ScPt6Cd (space group P4/mmm)
functional: optB88-vdW
N(E) within ~0.2 eV of EF: 0.850 states/eV per atom

Hf2CS MAX phase, (0001) plane strained biaxially by -3%
functional: WC
N(E) within ~0.2 eV of EF: 0.155 states/eV per atom

Sc3CuPt (space group P2/m)
functional: r²SCAN
N(E) within ~0.2 eV of EF: 0.776 states/eV per atom

BaIn4Sb2 (space group C2/m)
functional: LDA
N(E) within ~0.2 eV of EF: 0.300 states/eV per atom

Ca4Cu3Zn (space group Pmm2)
functional: r²SCAN
N(E) within ~0.2 eV of EF: 0.604 states/eV per atom

Li2RhGa (space group F-43m), +2.4% biaxial strain in the (001) plane
functional: r²SCAN
N(E) within ~0.2 eV of EF: 0.321 states/eV per atom
average electron speed at the Fermi level: 7.884 10⁵ m/s
direction-averaged in-plane stress σip (positive for tension): 2.427 GPa

Ba3Ag2P4 (space group C2/m)
functional: PBEsol
remark: doubtful
N(E) within ~0.2 eV of EF: 0.338 states/eV per atom

BaSrMnZn2As2O2 (space group I4mm), (001) plane strained biaxially by +0.5%
functional: PBEsol
N(E) within ~0.2 eV of EF: 0.356 states/eV per atom
degree of spin polarisation around EF: -74.18 %
largest single-site spin moment (m_max): 3.971 Bohr magnetons
total energy per atom referenced to zero strain: 0.371 meV atom⁻¹
direction-averaged in-plane stress σip (positive for tension): 0.677 GPa

Cu2ZnSnS4 (space group P-42m)
functional: PBEsol
N(E) within ~0.2 eV of EF: 0.070 states/eV per atom

Fe4PtPd (space group F-43m), two-up, two-down spin sequence
functional: PBEsol
remark: doubtful
N(E) within ~0.2 eV of EF: 1.213 states/eV per atom

NaAu5Zn (space group I-4m2), on the lattice of SrAu5Zn
functional: BLYP
remark: doubtful: the k-mesh, or the interpolation on it, may be too coarse
N(E) within ~0.2 eV of EF: 0.295 states/eV per atom

Ti2Nb3Ru5 (space group P4/mmm), applied [001]–[110] shear of +3%
functional: HSE06
N(E) within ~0.2 eV of EF: 0.671 states/eV per atom
total energy per atom referenced to zero strain: 3.466 meV atom⁻¹
σ_shear: 2.445 GPa

Ni4IrCu2 (space group C2/m)
functional: HSE06
N(E) within ~0.2 eV of EF: 0.592 states/eV per atom
arithmetic mean of the Voigt and Reuss shear moduli: 88.92 GPa
modulus of elasticity (Hill average): 232.7 GPa
Hill-averaged Poisson ratio: 0.308
vL (polycrystal): 5.280 km s⁻¹
transverse sound velocity vt of the polycrystalline aggregate: 2.780 km s⁻¹

LuNiIn2 (space group Cmcm)
functional: r2SCAN+rVV10
N(E) within ~0.2 eV of EF: 0.394 states/eV per atom

Ru4Pd4Ni (space group I4/mmm)
functional: AM05
N(E) within ~0.2 eV of EF: 1.489 states/eV per atom

CuInSn2O6 (space group R3), under uniaxial strain of -4.5% in the [0001] direction
functional: r²SCAN
N(E) within ~0.2 eV of EF: 0.763 states/eV per atom
total energy per atom referenced to zero strain: 10.14 meV atom⁻¹
uniaxial stress (tension positive): -5.399 GPa

SrMg2Au2In2 (space group R-3m)
functional: optB88-vdW
N(E) within ~0.2 eV of EF: 0.392 states/eV per atom

ZrTe2, 2D slab
functional: rSCAN
N(E) within ~0.2 eV of EF: 0.241 states/eV per atom

Zr2Ru6C (space group Fm-3m), on the lattice of Ti2Ru6C
functional: LDA
N(E) within ~0.2 eV of EF: 0.761 states/eV per atom

Ti2In3 (space group P4/m)
functional: HSE06
N(E) within ~0.2 eV of EF: 0.440 states/eV per atom
arithmetic mean of the Voigt and Reuss shear moduli: 54.36 GPa
modulus of elasticity (Hill average): 137.6 GPa
C11: 162.4 GPa
C12: 70.17 GPa
C13: 67.02 GPa

Nb8Re (space group I4/mmm)
functional: rMS-RPBEl
N(E) within ~0.2 eV of EF: 1.147 states/eV per atom

RePd5Pb (space group P4/mmm)
functional: PBEsol
N(E) within ~0.2 eV of EF: 0.949 states/eV per atom

infinite-layer SrCuO2, under an applied pressure of 4 GPa
functional: HSE12s+SOC
N(E) within ~0.2 eV of EF: 0.138 states/eV per atom

Au2GaGe2 (space group Cmc21), keeping the Au2GaSn2 lattice
functional: r²SCAN
N(E) within ~0.2 eV of EF: 0.280 states/eV per atom
arithmetic mean of the Voigt and Reuss shear moduli: 15.46 GPa
modulus of elasticity (Hill average): 29.32 GPa
Hill-averaged Poisson ratio: -0.052
vL (polycrystal): 1.874 km s⁻¹
transverse sound velocity vt of the polycrystalline aggregate: 1.357 km s⁻¹

TiHf2TaSi4 (space group Pmmm), under uniaxial strain of +1.5% in the [100] direction
functional: optB88-vdW
N(E) within ~0.2 eV of EF: 0.517 states/eV per atom

TaZn (space group P4/nmm)
functional: r2SCAN+SOC
N(E) within ~0.2 eV of EF: 0.822 states/eV per atom

WC-type TaN
functional: HSE03
N(E) within ~0.2 eV of EF: 0.023 states/eV per atom

ZrSc2Pt3Hg3 (space group Amm2), on the lattice of ZrSc2Pt3Zn3
functional: HSE06
N(E) within ~0.2 eV of EF: 0.555 states/eV per atom

HfMnAu6 (space group C2/m), uniaxial strain ∥ [010]: +3.6%, transverse dimensions constant
functional: r²SCAN
N(E) within ~0.2 eV of EF: 0.358 states/eV per atom
degree of spin polarisation around EF: -9.11 %
largest single-site spin moment (m_max): 4.487 Bohr magnetons
total energy per atom referenced to zero strain: 11.54 meV atom⁻¹
uniaxial stress (tension positive): 5.629 GPa

C15 YAl2
functional: PBEsol
remark: doubtful
N(E) within ~0.2 eV of EF: 0.642 states/eV per atom

Ru2PtAl3 (space group P4/mmm)
functional: r²SCAN
N(E) within ~0.2 eV of EF: 0.426 states/eV per atom

MnMoPtNi (space group Pmmm)
functional: PBEsol
remark: doubtful
N(E) within ~0.2 eV of EF: 0.791 states/eV per atom
average electron speed at the Fermi level: 2.730 10⁵ m/s
degree of spin polarisation around EF: -24.68 %
largest single-site spin moment (m_max): 2.001 Bohr magnetons